Computed values

alpha-cristobalite SiO2 (101) surface carrying 4.9 × 10¹⁴ single silanols/cm², band of the Si-O stretch of OH bonded to Ru and Si (one mode per cell) at the reacting site after the step O-Ru(C5H5)* + HCOOH → O-Ru(O2CH)* + CpH (earlier: RuCp2 binds at O-H and loses Cp as CpH), cell area 1.6 nm² by PBEsol (remark: such values missed their lab check in r2SCAN+rVV10; the product may have lower forms; less sure, as it couples to atoms that were held) => harmonic vibrational wavenumber ν̃ 794 cm^-1